Calculated properties

We ran LAK on r2SCAN geometries on an O atom (bonded to 1 In and 2 Ga; 2.75 Å from the defect) at an O vacancy (charge +2; the missing O was bonded to 1 In and 2 Ga; nearest metals Ga at 1.9 Å, In at 2.2 Å, Ga at 2.3 Å, Ga at 3.2 Å and Ga at 3.3 Å) in a-In-Ga-O (cation ratio In:Ga = 1:5) (remark: such values missed their lab check; a learned potential made the glass) and found that its quadrupole coupling C_Q of ¹⁷O is 5.03 MHz. We ran HSE06 on r2SCAN geometries on an O atom (neighbours Ga at 1.85 Å (which has 4 O), Ga at 1.92 Å (4 O), Zn at 1.95 Å (3 O); 1.98 Å from the defect) at an O vacancy (charge +2; the missing O was bonded to 2 Ga and 1 Zn; nearest metals Ga at 2.3 Å, Zn at 2.3 Å, Ga at 2.4 Å, Ga at 3.1 Å and Ga at 3.4 Å) in a-Ga-Zn-O (cation ratio Ga:Zn = 2:1) (remark: such values missed their lab check; a learned potential made the glass) and found that its quadrupole coupling C_Q of ¹⁷O is 5.69 MHz and its field-gradient asymmetry η is 0.49. We ran LAK on r2SCAN geometries on an O atom (bonded to 2 In and 1 Zn; 2.79 Å from the defect) at an O vacancy (charge 0; the missing O was bonded to 2 In and 1 Zn; nearest metals In at 1.6 Å, Zn at 1.6 Å, In at 2.1 Å, Zn at 2.9 Å and Zn at 3.2 Å) in a-In-Zn-O (cation ratio In:Zn = 1:2) (remark: such values missed their lab check; a learned potential made the glass) and found that its quadrupole coupling C_Q of ¹⁷O is 3.99 MHz. We ran LAK on r2SCAN geometries on an O atom (bonded to 1 In and 3 Zn at 1.89 to 2.11 Å) in amorphous In-Zn oxide (In:Zn = 1:3) (defect-free, quenched sample 6) (remark: such values missed their lab check; a learned potential made the glass; the sign means little, as η is near 1) and found that its quadrupole coupling C_Q of ¹⁷O is -2.01 MHz. When an O atom (neighbours Zn at 1.98 Å (which has 5 O), In at 2.13 Å (6 O), In at 2.20 Å (4 O), In at 2.23 Å (6 O); 3.9 Å from the defect) at an O vacancy holding one H (charge -1; as H on metal; the missing O was bonded to 4 In; nearest metals In at 1.8 Å, In at 1.9 Å, In at 2.1 Å, In at 2.8 Å and Ga at 3.7 Å) in amorphous oxide with a metal composition of In:Ga:Zn = 5:1:3 is calculated with HSE06 on r2SCAN geometries (remark: such values missed their lab check; a learned potential made the glass; it may ionize in a larger cell; metals trap two of the electrons, and in HSE06 such forms are almost never as stable as charge +1; the sign means little, as η is near 1), the quadrupole coupling C_Q of ¹⁷O is 3.19 MHz and the field-gradient asymmetry η is 0.91. We ran LAK on r2SCAN geometries on an O atom (bonded to 4 Zn at 1.97 to 2.07 Å) in amorphous oxide with a metal composition of In:Ga:Zn = 1:3:6 (defect-free, melt-quenched sample 7) (remark: such values missed their lab check; a learned potential made the glass) and found that its quadrupole coupling C_Q of ¹⁷O is 1.88 MHz. When an O atom (bonded to 1 In, 1 Ga and 1 Zn; to 2 In, 1 Ga and 1 Zn without the defect; 3.43 Å from the defect) at two interstitial H from a split H2 (charge 0; as one H on metal and a hydroxyl; the metals nearest to either H are Zn at 1.7 Å, Zn at 1.8 Å, In at 2.7 Å, Zn at 2.7 Å and Zn at 2.7 Å) in amorphous oxide with a metal composition of In:Ga:Zn = 5:1:6 is calculated with HSE06 on r2SCAN geometries (remark: such values missed their lab check; a learned potential made the glass), the quadrupole coupling C_Q of ¹⁷O is 4.01 MHz. We ran HSE06 on r2SCAN geometries on an O atom (neighbours Ga at 1.84 Å (which has 4 O), Zn at 1.86 Å (4 O), Zn at 1.94 Å (4 O); 2.43 Å from the defect) at an O vacancy with one H 2.1 Å away (charge -1; as H on metal; the missing O was bonded to 1 Ga and 3 Zn; the metals nearest to the vacant site are Ga at 1.7 Å, Zn at 1.8 Å, Zn at 2.0 Å, Zn at 2.6 Å and Zn at 2.7 Å) in amorphous InGaZnO4 quenched at 270 K/ps (remark: such values missed their lab check; a learned potential made the glass; it may ionize in a larger cell; metals trap two of the electrons, and in HSE06 such forms are almost never as stable as charge +1; includes a lasting rearrangement of the glass) and found that its quadrupole coupling C_Q of ¹⁷O is 5.14 MHz and its field-gradient asymmetry η is 0.48. When an O atom (bonded to 3 Ga; 2.32 Å from the defect) at an O vacancy holding one H (charge -1; as H on metal; the missing O was bonded to 3 Ga; nearest metals Ga at 1.7 Å, Ga at 1.7 Å, Ga at 2.0 Å, Ga at 3.3 Å and Ga at 3.3 Å) in am-Ga2O3 is calculated with LAK on r2SCAN geometries (remark: such values missed their lab check; a learned potential made the glass; metals trap two of the electrons), the quadrupole coupling C_Q of ¹⁷O is 6.13 MHz. When an O atom (bonded to 2 Ga and 1 Zn; to 2 Ga and 2 Zn without the defect; 2.73 Å from the defect) at an O vacancy holding two H (charge +2; as one H on metal and a hydroxyl; the missing O was bonded to 2 Ga and 1 Zn; nearest metals Ga at 1.6 Å, Zn at 2.7 Å, Ga at 2.8 Å, Ga at 2.8 Å and Ga at 3.1 Å) in amorphous oxide with a metal composition of In:Ga:Zn = 1:2:1 is calculated with LAK on r2SCAN geometries (remark: such values missed their lab check; a learned potential made the glass), the quadrupole coupling C_Q of ¹⁷O is 3.52 MHz. We ran r2SCAN meta-GGA on an O atom (neighbours Ga at 1.94 Å (which has 5 O), In at 2.07 Å (6 O), In at 2.16 Å (6 O); 3.02 Å from the defect) at interstitial H (charge -1; as H on metal; nearest metals In at 1.8 Å, Ga at 1.9 Å, In at 2.5 Å, Zn at 2.6 Å and In at 3.2 Å) in amorphous oxide with a metal composition of In:Ga:Zn = 2:3:1 (remark: such values missed their lab check; a learned potential made the glass; usually not the lowest form at this charge) and found that its quadrupole coupling C_Q of ¹⁷O is 2.75 MHz and its field-gradient asymmetry η is 0.51. We ran r2SCAN meta-GGA on an O atom (bonded to 1 Ga and 2 Zn; 2.91 Å from the defect) at interstitial H (charge +1; as a hydroxyl; nearest metals Ga at 2.3 Å, Zn at 2.3 Å, Ga at 2.4 Å, Ga at 2.5 Å and In at 2.8 Å) in amorphous In-Ga-Zn oxide (In:Ga:Zn = 1:4:1) (remark: such values missed their lab check; a learned potential made the glass; the sign means little, as η is near 1) and found that its quadrupole coupling C_Q of ¹⁷O is -4.85 MHz and its field-gradient asymmetry η is 0.97. When an O atom (bonded to 1 In, 1 Ga and 1 Zn; 3.61 Å from the defect) at an O vacancy holding two H (charge 0; as two H on metals; the missing O was bonded to 2 In and 1 Ga; nearest metals In at 1.8 Å, Ga at 2.0 Å, In at 2.9 Å, Zn at 3.1 Å and In at 3.3 Å) in amorphous In-Ga-Zn oxide (In:Ga:Zn = 3:1:1) is calculated with LAK on r2SCAN geometries (remark: such values missed their lab check; a learned potential made the glass; includes a lasting rearrangement of the glass), the quadrupole coupling C_Q of ¹⁷O is 4.89 MHz. We ran LAK on r2SCAN geometries on an O atom (bonded to 2 Ga and 2 Zn; 3.91 Å from the defect) at an O vacancy (charge +2; the missing O was bonded to 1 Ga and 2 Zn; nearest metals Zn at 1.8 Å, Ga at 1.9 Å, Zn at 2.2 Å, Ga at 3.1 Å and Zn at 3.4 Å) in a-Ga-Zn-O (cation ratio Ga:Zn = 1:2) (remark: such values missed their lab check; a learned potential made the glass; includes a lasting rearrangement of the glass) and found that its quadrupole coupling C_Q of ¹⁷O is -2.60 MHz. We ran LAK on r2SCAN geometries on an O atom (bonded to 2 Ga and 1 Zn at 1.85 to 1.97 Å) in amorphous Ga-Zn oxide (Ga:Zn = 5:1) (defect-free, quenched sample 5) (remark: such values missed their lab check; a learned potential made the glass) and found that its quadrupole coupling C_Q of ¹⁷O is 4.78 MHz. When an O atom (bonded to 4 In; 3.15 Å from the defect) (the lower in coupling of 2 such) at an O vacancy (charge 0; the missing O was bonded to 3 In and 1 Zn; nearest metals In at 2.1 Å, Zn at 2.1 Å, In at 2.1 Å, In at 2.4 Å and In at 3.8 Å) in a-In-Zn-O (cation ratio In:Zn = 5:1) is calculated with r2SCAN meta-GGA (remark: such values missed their lab check; a learned potential made the glass; it may ionize in a larger cell), the quadrupole coupling C_Q of ¹⁷O is -2.45 MHz and the field-gradient asymmetry η is 0.62. We ran r2SCAN with semicore states on an O atom (bonded to 1 In and 2 Ga at 1.83 to 2.12 Å) (the higher in coupling of 2 such) in a-In-Ga-O (cation ratio In:Ga = 1:2) (defect-free, melt-quenched sample 3) (remark: such values missed their lab check; a learned potential made the glass) and found that its quadrupole coupling C_Q of ¹⁷O is 4.86 MHz. We ran HSE06 on r2SCAN geometries on an O atom (neighbours Ga at 1.84 Å (which has 4 O), Ga at 1.85 Å (4 O), Zn at 1.93 Å (4 O); 3.76 Å from the defect) at an O vacancy (charge +2; the missing O was bonded to 2 Ga and 1 Zn; nearest metals Ga at 1.9 Å, Zn at 2.0 Å, Ga at 2.7 Å, Ga at 3.3 Å and Zn at 3.4 Å) in a-Ga-Zn-O (cation ratio Ga:Zn = 1:1) (remark: such values missed their lab check; a learned potential made the glass) and found that its quadrupole coupling C_Q of ¹⁷O is 4.34 MHz and its field-gradient asymmetry η is 0.12. We ran HSE06 on r2SCAN geometries on an O atom (bonded to 2 Ga and 2 Zn; to 1 Ga and 2 Zn without the defect; 3.88 Å from the defect) at interstitial H (charge -1; as a hydroxyl; nearest metals Ga at 2.5 Å, Zn at 2.5 Å, Zn at 2.6 Å, Ga at 2.7 Å and In at 2.9 Å) in amorphous oxide with a metal composition of In:Ga:Zn = 1:3:2 (remark: such values missed their lab check; a learned potential made the glass; metals trap two of the electrons, and in HSE06 such forms are almost never as stable as charge +1; includes a lasting rearrangement of the glass) and found that its quadrupole coupling C_Q of ¹⁷O is 2.89 MHz. We ran LAK on r2SCAN geometries on an O atom (bonded to 4 In; 3.68 Å from the defect) at an O vacancy holding one H (charge +1; as H on metal; the missing O was bonded to 2 In and 1 Zn; nearest metals Zn at 1.8 Å, In at 2.1 Å, In at 2.6 Å, In at 3.7 Å and Zn at 3.8 Å) in amorphous In-Zn oxide (In:Zn = 2:1) (remark: such values missed their lab check; a learned potential made the glass; includes a lasting rearrangement of the glass; the sign means little, as η is near 1) and found that its quadrupole coupling C_Q of ¹⁷O is 1.89 MHz. We ran LAK on r2SCAN geometries on an O atom (bonded to 3 In and 1 Ga; 2.60 Å from the defect) at interstitial H (charge +1; as a hydroxyl; nearest metals In at 2.6 Å, In at 2.6 Å, In at 2.8 Å, Ga at 2.8 Å and Ga at 3.0 Å) in a-In-Ga-O (cation ratio In:Ga = 2:1) (remark: such values missed their lab check; a learned potential made the glass) and found that its quadrupole coupling C_Q of ¹⁷O is -2.05 MHz. We ran LAK on r2SCAN geometries on an O atom (bonded to 2 In and 2 Zn at 1.89 to 2.26 Å) in amorphous In-Ga-Zn oxide (In:Ga:Zn = 2:1:3) (defect-free, quenched sample 3) (remark: such values missed their lab check; a learned potential made the glass) and found that its quadrupole coupling C_Q of ¹⁷O is 0.95 MHz. We ran LAK on r2SCAN geometries on an O atom (bonded to 1 In and 3 Zn; 3.27 Å from the defect) at interstitial H (charge +1; as a hydroxyl; nearest metals Zn at 2.4 Å, Zn at 2.6 Å, Zn at 2.8 Å, Ga at 2.9 Å and In at 3.0 Å) in amorphous In-Ga-Zn oxide (In:Ga:Zn = 1:1:2) (remark: such values missed their lab check; a learned potential made the glass; includes a lasting rearrangement of the glass) and found that its quadrupole coupling C_Q of ¹⁷O is -1.20 MHz. We ran HSE06 on r2SCAN geometries on an O atom (bonded to 1 Ga and 3 Zn; 3.47 Å from the defect) at interstitial H (charge +1; as a hydroxyl; nearest metals Zn at 2.4 Å, Zn at 2.4 Å, Zn at 2.5 Å, Zn at 2.6 Å and Zn at 2.8 Å) in a-Ga-Zn-O (cation ratio Ga:Zn = 1:5) (remark: such values missed their lab check; a learned potential made the glass; includes a lasting rearrangement of the glass) and found that its quadrupole coupling C_Q of ¹⁷O is 2.98 MHz. We ran r2SCAN with semicore states on an O atom (bonded to 2 In and 2 Ga at 1.83 to 2.45 Å) in amorphous oxide with a metal composition of In:Ga:Zn = 4:1:1 (defect-free, melt-quenched sample 6) (remark: such values missed their lab check; a learned potential made the glass) and found that its quadrupole coupling C_Q of ¹⁷O is -3.58 MHz. We ran LAK on r2SCAN geometries on an O atom (bonded to 4 In; 3.39 Å from the defect) at an O vacancy (charge 0; the missing O was bonded to 4 In; nearest metals In at 1.5 Å, In at 2.2 Å, In at 2.2 Å, In at 2.5 Å and In at 3.7 Å) in a-In-Ga-O (cation ratio In:Ga = 3:1) (remark: such values missed their lab check; a learned potential made the glass) and found that its quadrupole coupling C_Q of ¹⁷O is -1.76 MHz. We ran LAK on r2SCAN geometries on an O atom (bonded to 3 In; 3.02 Å from the defect) at an O vacancy holding one H (charge +1; as H on metal; the missing O was bonded to 4 In; nearest metals In at 2.0 Å, In at 2.1 Å, In at 2.2 Å, In at 2.9 Å and In at 3.5 Å) in am-In2O3 (remark: such values missed their lab check; a learned potential made the glass) and found that its quadrupole coupling C_Q of ¹⁷O is 5.12 MHz. We ran r2SCAN meta-GGA on an O atom (bonded to 3 In and 1 Zn; 2.65 Å from the defect) at an O vacancy (charge +2; the missing O was bonded to 2 In and 1 Zn; nearest metals Zn at 2.2 Å, In at 2.3 Å, In at 2.4 Å, Zn at 2.7 Å and In at 3.0 Å) in amorphous oxide with a metal composition of In:Ga:Zn = 3:1:2 (remark: such values missed their lab check; a learned potential made the glass; includes a lasting rearrangement of the glass) and found that its quadrupole coupling C_Q of ¹⁷O is 3.25 MHz and its field-gradient asymmetry η is 0.82. When an O atom (bonded to 2 In and 1 Ga; 2.79 Å from the defect) at an O vacancy holding two H (charge +2; as one H on metal and a hydroxyl; the missing O was bonded to 1 In, 1 Ga and 1 Zn; nearest metals Zn at 1.9 Å, Ga at 1.9 Å, In at 2.3 Å, Ga at 3.3 Å and In at 3.7 Å) in amorphous oxide with a metal composition of In:Ga:Zn = 3:2:1 is calculated with HSE06 on r2SCAN geometries (remark: such values missed their lab check; a learned potential made the glass), the quadrupole coupling C_Q of ¹⁷O is 5.29 MHz.